First-principles data

At the rev-vdW-DF2 level, Ni in place of one Ta atom 0.6 Å below the N-terminated ε-TaN(10-11) surface shows a height of Ni above the clean surface's top atoms of -0.85 Å, a displacement of Ni from the lattice site of 0.63 Å, a distance from Ni to the nearest N of 1.92 Å, a distance from Ni to the nearest Ta of 2.54 Å, a Bader charge of Ni of 0.23 e and a largest displacement of a host atom of 0.20 Å. At the LAK on r2SCAN geometries level, an O atom (neighbours Zn at 1.82 Å (which has 3 O), Ga at 1.87 Å (4 O), Zn at 1.97 Å (4 O); 3.85 Å from the defect) at an O vacancy with one H 2.1 Å away (charge +1; as H on metal; the missing O was bonded to 3 Ga; the metals nearest to the vacant site are Ga at 1.9 Å, Ga at 2.2 Å, Ga at 2.4 Å, Zn at 2.6 Å and Zn at 2.7 Å) in a-GaZnO (Ga:Zn = 1:2) (remark: such values missed their lab check; a learned potential made the glass) shows a quadrupole coupling C_Q of ¹⁷O of 4.24 MHz and a field-gradient asymmetry η of 0.18. At the GGA-PBEsol level, the band of the symmetric Si-C stretch of CH3 bonded to Si (the higher in wavenumber of 2 such; one mode per cell) at the reacting site after the step N-H* + SiMe3(NMe2) → N-SiMe3* + HNMe2 on (NH2 + H)/AlN(10-10) at full coverage (one NH2 atop each surface Al, one H atop each surface N) (cell area 0.9 nm²) (remark: not checked against measurements; the product may have lower forms; less sure, as it couples to atoms that were held) shows an infrared intensity (per cell, field normal to the surface) of 0.4 km/mol. According to DD-r2SCAN, Sr on Hf's site next to Ti on Hf's site in HfZrO4 (space group Pc) (an ordered alloy, in its lowest form at each charge) (remark: the pair may not be bound; not checked against measurements) has a relaxation volume (charge -4, Fermi level at the valence band top) of 20.9 Å³ and a relaxation volume (charge -4, Fermi level at the conduction band bottom) of 12.2 Å³.